First-principles data

DFT (r2SCAN) run on ScRh6Ga5 in Cmmm finished: L* value = 73, a* = 0.00, yellowness (b*) = -2, chroma C* = 2
DFT (r2SCAN) run on Mg-In-Sn compound Mg₃In₂Sn in Cmmm finished: L* value = 88, a* = -2, yellowness (b*) = -7, chroma C* = 7
r²SCAN+rVV10 run on ordered W₀.₂₅Mo₀.₇₅Te₀.₅Se₀.₅S in P3m1 finished: L* value = 71, a* = -1, yellowness (b*) = -3, chroma C* = 3
DFT (r2SCAN) run on BaZn2In9 in P6/mmm finished: L* value = 92, a* = 0.00, yellowness (b*) = -1, chroma C* = 1
DFT (r2SCAN) run on TaNiPd in Cmcm finished: L* value = 78, a* = -1, yellowness (b*) = 1, chroma C* = 1
DFT (r2SCAN) run on FeRh₄Zn₂Ge (iron rhodium zinc germanide) in P4/mmm finished: L* value = 78, a* = 1, yellowness (b*) = -3, chroma C* = 3
DFT (r2SCAN) run on Ti-Mo-Pd compound Ti₃MoPd in Cmcm finished: L* value = 83, a* = 1, yellowness (b*) = 2, chroma C* = 2
DFT (r2SCAN) run on LaUBe26 in F432 finished: L* value = 73, a* = 2, yellowness (b*) = -1, chroma C* = 2
DFT (r2SCAN) run on epsilon′-Mg₅₄Ag₁₇ finished: L* value = 93, a* = 0.00, yellowness (b*) = -1, chroma C* = 1
DFT (r2SCAN) run on Er₃Pd₇P₄ (erbium palladium phosphide) in C2/m finished: L* value = 71, a* = 1, yellowness (b*) = -1, chroma C* = 2
DFT (r2SCAN) run on TlSr(CO₃)₂ in C2/c finished: L* value = 32, a* = 18, yellowness (b*) = -10, chroma C* = 20
DFT (r2SCAN) run on Tc₂C (technetium carbide) in P6₃/mmc finished: L* value = 82, a* = -4, yellowness (b*) = -2, chroma C* = 5
DFT (r2SCAN) run on Ta-Nb-Ru compound Ta₃Nb₂Ru in Imma finished: L* value = 81, a* = -1, yellowness (b*) = 2, chroma C* = 2
DFT (r2SCAN) run on Nb-V-Ni compound Nb₂V₃Ni in P6₃/mmc finished: L* value = 82, a* = -2, yellowness (b*) = 3, chroma C* = 4
DFT (r2SCAN) run on Sr-Au-In compound Sr₄AuIn₃ in P4/mmm finished: L* value = 80, a* = 5, yellowness (b*) = 3, chroma C* = 6
DFT (r2SCAN) run on La-Ga-Sn compound La₂GaSn₈ in P4/mmm finished: L* value = 88, a* = -1, yellowness (b*) = 2, chroma C* = 2
DFT (r2SCAN) run on YbCoC₂ (ytterbium cobalt carbide) in Amm2 finished: L* value = 68, a* = 4, yellowness (b*) = 2, chroma C* = 5
DFT (r2SCAN) run on Nb-W-Pd compound NbWPd in P4/nmm finished: L* value = 81, a* = -1, yellowness (b*) = 1, chroma C* = 1
DFT (r2SCAN) run on CaScZr₂N₄ (calcium scandium zirconium nitride) in Imma finished: L* value = 42, a* = -6, yellowness (b*) = -24, chroma C* = 25
DFT (r2SCAN) run on Ta-Mo-Pt compound TaMoPt₂ in P4/mmm finished: L* value = 82, a* = -1, yellowness (b*) = -1, chroma C* = 1
r²SCAN+rVV10 run on Y₆Rh₂AsTe₃ in C2/m finished: L* value = 69, a* = -2, yellowness (b*) = -2, chroma C* = 3
DFT (r2SCAN) run on Ca-Mg-Al compound Ca₃Mg₂Al₉ in Immm finished: L* value = 85, a* = -2, yellowness (b*) = -3, chroma C* = 4
DFT (r2SCAN) run on Sr-Pd-Ga compound SrPd₄Ga₆ in P6̄m2 finished: L* value = 87, a* = -2, yellowness (b*) = 10, chroma C* = 11
DFT (r2SCAN) run on Zr-Pd-In compound ZrPdIn in P6̄2m finished: L* value = 80, a* = 1, yellowness (b*) = 5, chroma C* = 5
DFT (r2SCAN) run on Hf₄NiAuP₂ (hafnium nickel gold phosphide) in Pm finished: L* value = 71, a* = 3, yellowness (b*) = 0.00, chroma C* = 3
r²SCAN+rVV10 run on NaCl-type PuTe finished: L* value = 54, a* = 7, yellowness (b*) = -1, chroma C* = 7
DFT (r2SCAN) run on YGe (yttrium germanide) in I4₁/amd finished: L* value = 74, a* = -2, yellowness (b*) = 0.00, chroma C* = 2
DFT (r2SCAN) run on Ba-Ni-In compound BaNi₄In₆ in I4̄2m finished: L* value = 81, a* = 0.00, yellowness (b*) = 1, chroma C* = 1
DFT (r2SCAN) run on La-Au-Sn-Bi compound La₂Au₄SnBi in P3̄m1 finished: L* value = 75, a* = 7, yellowness (b*) = 0.00, chroma C* = 7
DFT (r2SCAN) run on Ti-V-Cr compound TiV₂Cr in P4/mmm finished: L* value = 77, a* = -1, yellowness (b*) = -3, chroma C* = 3
DFT (r2SCAN) run on YAgZnIn in F-43m finished: L* value = 83, a* = 2, yellowness (b*) = 7, chroma C* = 7
DFT (r2SCAN) run on Y-Pt-Sn compound YPt₅Sn₂ in Immm finished: L* value = 78, a* = 0.00, yellowness (b*) = 3, chroma C* = 3